the first transition state in the aqueous oxidation of the Ge-Si bond of GeH2(SiH3)-SiH3 (a cluster model of SiGe) by HO2⁻, 1 further explicit water, etchant at 1 mol/L, multistep oxidation; at this point: Si-O forms
functional: ωB97M-V/SMD//B3LYP-D4
Ge-Si Wiberg bond order (bond to the leaving group): 1
intrinsic atomic orbital charge on the central Ge: 0.05 e
intrinsic atomic orbital charge on the leaving Si: 0.45 e